First-principles data

Crystal	Space group	Case	Method	Remark	Result
periclase (magnesium monoxide)	-	point defect Co_Mg, net magnetization 0 μB (q = +1), 1 μB (q = 0), metastable geometry for q = 0	DD-r2SCAN + one-dimensional multiphonon theory with HSE06 coupling	the spin is unsure; a lower electronic state was found; a real capture probably passes through an excited state; other routes probably dominate; depends on where the coupling is taken; such values missed their lab check badly, and real capture can be far faster	direct multiphonon hole capture cross-section at 300 K, charge state 0 4.9e-22 cm²
sapphire (aluminum(III) oxide)	-	point defect Mo_i, total magnetic moment 1 μB for q = +1 and 0 μB for q = 0	r2SCAN + one-dimensional multiphonon theory with HSE06 coupling	other routes probably dominate; depends on where the coupling is taken; such values missed their lab check badly, and real capture can be far faster	σn(T = 300 K) for direct multiphonon capture of an electron at a defect of charge +1 5.5e-17 cm²
beta-Ga2O3	C2/m	Au on Ga's site, on the Ga site with 6 O neighbours at a mean 2.00 Å, net spin 1 μB at charge -1 and 0 μB at charge -2	HSE06 + one-dimensional multiphonon theory	it has rearranged away from the named sites; a lower electronic state was found; one vibration describes it poorly; the host also self-traps holes; other routes probably dominate; such values missed their lab check badly, and real capture can be far faster	direct multiphonon hole capture cross-section at 300 K, charge state -2 1.2e-24 cm²; direct multiphonon hole capture cross-section at 450 K, charge state -2 1.2e-23 cm²; hole trapping coefficient at 300 K via direct multiphonon emission, trap charge state -2 prior to capture 7.2e-18 cm³/s
hexagonal lanthanum sesquioxide	P-3m1	point defect Ni_La, net magnetization 2 μB (q = -1), 1 μB (q = -2), metastable geometry for q = -2	HISS + one-dimensional multiphonon theory with HSE06 coupling	it has rearranged away from the named sites; one vibration describes it poorly; such values missed their lab check badly, and real capture can be far faster	σn(T = 300 K) for direct multiphonon capture of an electron at a defect of charge -1 4.2e-15 cm²
BN	F-43m	B on N's site, net spin 2 μB at charge 0 and 1 μB at charge -1	HISS + one-dimensional multiphonon theory with HSE06 coupling	the spin is unsure; from an extrapolated curve; other routes probably dominate; such values missed their lab check badly, and real capture can be far faster	direct multiphonon hole capture cross-section at 300 K, charge state -1 2.5e-19 cm²
wurtzite gallium mononitride	P63mc	(Li_Ga + Al_Ga) complex, total magnetic moment 1 μB for q = -1 and 0 μB for q = -2	HISS + one-dimensional multiphonon theory with HSE06 coupling	from an extrapolated curve; other routes probably dominate; such values missed their lab check badly, and real capture can be far faster	direct multiphonon hole capture cross-section at 300 K, charge state -2 3.3e-17 cm²
4H-carborundum	P63mc	(F_C + C_Si) complex, at the h site of Si and the k site of C, spin moment 1 μB in charge state 0 and 0 μB in charge state -1	r2SCAN + one-dimensional multiphonon theory with HSE06 coupling	from an extrapolated curve; other routes probably dominate; such values missed their lab check badly, and real capture can be far faster	direct multiphonon hole capture cross-section at 300 K, charge state -1 9.1e-22 cm²
anatase TiO2	I41/amd	vacancy of Ti, net spin 2 μB at charge 0 and 1 μB at charge -1, in a metastable form at charge 0	DD-r2SCAN + one-dimensional multiphonon theory with HSE06 coupling	one charge is never the lowest (negative U); one vibration describes it poorly; other routes probably dominate; such values missed their lab check badly, and real capture can be far faster	σn(T = 300 K) for direct multiphonon capture of an electron at a defect of charge 0 1.2e-20 cm²
bixbyite In2O3	Ia-3	Sn on In's site next to a vacancy of In, on the In site with 6 O neighbours at a mean 2.18 Å and the In site with 6 O neighbours at a mean 2.19 Å, net spin 2 μB at charge +2 and 1 μB at charge +1	r2SCAN + one-dimensional multiphonon theory with HSE06 coupling	one charge would lose its carrier to a band; the host also self-traps holes; the repulsion is overstated; such values missed their lab check badly, and real capture can be far faster	direct multiphonon hole capture cross-section at 300 K, charge state +1 3.6e-23 cm²
rutile germanium(IV) oxide	P42/mnm	point defect As_Ge, total magnetic moment 1 μB for q = 0 and 0 μB for q = -1	r2SCAN + one-dimensional multiphonon theory with HSE06 coupling	one charge is never the lowest (negative U); one charge would lose its carrier to a band; such values missed their lab check badly, and real capture can be far faster	σn(T = 300 K) for direct multiphonon capture of an electron at a defect of charge 0 1.9e-17 cm²
wurtzite aluminium nitride	-	(V_N + V_Al) complex, total magnetic moment 0 μB for q = +2 and 1 μB for q = +1	HSE06 + one-dimensional multiphonon theory	the spin is unsure; may be a broken-symmetry spin state; the carrier moves to other atoms on the way, and a lower barrier may exist; the carrier changes its orbital on the way; such values missed their lab check badly, and real capture can be far faster	direct multiphonon hole capture cross-section at 300 K, charge state +1 6.2e-21 cm²; direct multiphonon hole capture cross-section at 150 K, charge state +1 6.3e-22 cm²; direct multiphonon hole capture cross-section at 450 K, charge state +1 2.2e-20 cm²; hole trapping coefficient at 300 K via direct multiphonon emission, trap charge state +1 prior to capture 5.8e-14 cm³/s; thermal activation energy of σp near 300 K, hole capture by the defect in charge state +1 0.08 eV
monoclinic HfO2	P21/c	C on O's site next to Si on Hf's site, on the O site with 3 Hf neighbours at a mean 2.08 Å, net spin 1 μB at charge +3 and 0 μB at charge +2	HSE06 + one-dimensional multiphonon theory	it has rearranged away from the named sites; other routes probably dominate; such values missed their lab check badly, and real capture can be far faster	σn(T = 300 K) for direct multiphonon capture of an electron at a defect of charge +3 5.6e-19 cm²; σn(T = 150 K) for direct multiphonon capture of an electron at a defect of charge +3 1.1e-19 cm²; σn(T = 450 K) for direct multiphonon capture of an electron at a defect of charge +3 3.8e-18 cm²; electron capture coefficient Cn at 300 K by direct multiphonon capture, initial charge state +3 5.2e-12 cm³/s; Eσ for electron capture near 300 K, initial charge state q = +3 0.10 eV
diamond (carbon)	-	(V_C + B_C) complex, total magnetic moment 2 μB for q = -1 and 1 μB for q = -2	r2SCAN + one-dimensional multiphonon theory with HSE06 coupling	the pair isn't bound at some charges; from an extrapolated curve; other routes probably dominate; such values missed their lab check badly, and real capture can be far faster	σn(T = 300 K) for direct multiphonon capture of an electron at a defect of charge -1 1e-20 cm²
zinc-blende gallium monoarsenide	F-43m	(V_As + N_As) complex, total magnetic moment 0 μB for q = +3 and 1 μB for q = +2	DD-r2SCAN + one-dimensional multiphonon theory with HSE06 coupling	one charge is never the lowest (negative U); depends on where the coupling is taken; such values missed their lab check badly, and real capture can be far faster	direct multiphonon hole capture cross-section at 300 K, charge state +2 3.4e-18 cm²
zinc-blende GaP	F-43m	As on Ga's site, net spin 0 μB at charge +2 and 1 μB at charge +1	HISS + one-dimensional multiphonon theory with HSE06 coupling	the same atoms are lower as another defect; other routes probably dominate; depends on where the coupling is taken; such values missed their lab check badly, and real capture can be far faster	direct multiphonon hole capture cross-section at 300 K, charge state +1 1.3e-24 cm²
diamond-cubic germanium	-	point defect Pd_Ge, total magnetic moment 1 μB for q = +1 and 0 μB for q = 0	DD-r2SCAN + one-dimensional multiphonon theory with HSE06 coupling	the spin is unsure; such values missed their lab check badly, and real capture can be far faster	direct multiphonon hole capture cross-section at 300 K, charge state 0 1.1e-13 cm²